DFT results

r2SCAN ΔSCF on r2SCAN+rVV10 geometries run on GaN(10-10) with coadsorbed NH2 and H, one on each first-layer Ga and N atom, respectively, surface N atom (bonded to 2 H, and to O of the adsorbate; donating an H bond to N; 1.8 Å above the adsorbate-free surface's top heavy atom) beside reacted O3 (split into H2NO (with NH2 from the slab, with no bond to the surface) and O2 (on Ga)), adsorption density 1.01 nm⁻² (remark: its lab check passed, but had no case like this; other products may be lower) finished: initial-state contribution to the N 1s core-level shift relative to the substrate peak = 2.31 eV
r2SCAN ΔSCF on r2SCAN+rVV10 geometries run on bare AlN(10-10), surface N atom (bonded to 3 Al, and to Mo of the adsorbate; level with the adsorbate-free surface's top heavy atom) beside reacted MoF6 (split into F4Mo (on Al and N) and 2 × F (on Al)), coverage 1.08 per nm² (remark: its lab check passed, but had no case like this; other products may be lower) finished: initial-state contribution to the N 1s core-level shift relative to the substrate peak = 1.46 eV